1. Cs2AgBiCl6 double perovskite [Fm-3m]: r2SCAN+rVV10 average phonon frequency of the Cs atoms 43 cm-1, average phonon frequency of the Ag atoms 84 cm-1, average phonon frequency of the Bi atoms 93 cm-1, average phonon frequency of the Cl atoms 123 cm-1